Q: What does DFT (PBEsol) give for NbSi$_{3}$C$_{2}$Ge$_{2}$ (P3m1)?
A: The V/N is 14.3 Å³/atom.

Task: estimate the GFN1-xTB (tight binding) result for GeSi2 (P-3m1) (+2.4% uniaxial strain along [1-100]).
Answer: theoretical minimum direct energy gap 1.034 eV

Q: What does MACE-MPA-0 (machine-learned potential) give for TiSn2C3 (P3m1)?
A: The minimum optical phonon frequency ω$_{min}$ at the Γ point (imaginary modes negative) is -479.4 cm-1.

Q: What does DFT (PBEsol) give for PbSn$_{4}$Se$_{5}$ (I4/mmm) (-0.8% (001) biaxial strain)?
A: The V/N is 26.3 Å³/atom.

Q: What does PET-OMat-S (machine-learned potential) give for Ag3Cu3Sn2 (Pm) (+1.6% uniaxial strain along [001])?
A: The V/N is 17.2 Å³/atom.

Q: What does revPBE give for Pb2ZrFeO6 (Fm-3m)?
A: The net magnetization is 0.20 μ_B/atom.

Task: estimate the LAK result for LuInGa$_{2}$O$_{6}$ (P$\bar{3}$m1) (remark: doubtful: it includes the strain energy of another functional's geometry).
Answer: E$_{f}$ -2.62 eV/atom

Task: estimate the DFT (LDA) result for an ultrathin sheet of CoTiO$_{2}$Br$_{2}$ (ε$_{yy}$ = +2%, other strain components zero, y in-plane and ⊥ shortest lattice vector) (remark: doubtful).
Answer: work function φ 5.56 eV